DFT results

[r2SCAN] WCrB6 (space group R3m) (remark: the magnetic order is undecided): largest atomic magnetic moment = 0.31 μB, μ_0M_s = 0.02 T, absolute spin polarisation at the Fermi level = 10 %, lowest energy among non-FM spin configurations, referenced to FM = 1 meV per magnetic atom